Simulation summary

Au2GeTe3 (Cmc21) was studied in r²SCAN+rVV10, where its formation enthalpy equals 0.04 eV/atom.
scandium magnesium gold silicide (ScMgAu2Si2) (P-6m2) was studied in r2SCAN, where its formation enthalpy equals -0.61 eV/atom.
Within r²SCAN+U, O12P3U2 (Cc) is found to have a formation enthalpy of -2.96 eV/atom.
Within r2SCAN, AuBaF6H (P-1) is found to have a formation enthalpy of -2.37 eV/atom.